Compound	Symmetry	Method	Bulk modulus K [GPa]
Cu₂HfIn	P6₃/mmc	r2SCAN	134